First-principles data

compound & symmetry & functional & lattice thermal conductivity along a at 600 K by the Boltzmann equation in r2SCAN [W/(m K)] & lattice thermal conductivity along b at 600 K by the Boltzmann equation in r2SCAN [W/(m K)] & lattice thermal conductivity along c at 600 K by the Boltzmann equation in r2SCAN [W/(m K)] & free path beyond which half of the heat is carried at 600 K by the Boltzmann equation in r2SCAN [nm] & mean lattice thermal conductivity with one isotope of each element at 600 K by the Boltzmann equation in r2SCAN [W/(m K)] & share of the heat-carrying phonons' scattering that is by four-phonon collisions at 600 K by the Boltzmann equation in r2SCAN [%] \\
\hline
monoclinic ZrSi$_2$O$_6$ & C2/c & r²SCAN & 3.83 & 3.77 & 5.98 & 12.3 & 4.45 & 22.8 \\
Zr3GeO8 & I-42m & r²SCAN & 2.79 & 2.79 & 2.34 & 3.8 & 2.64 & 15.4 \\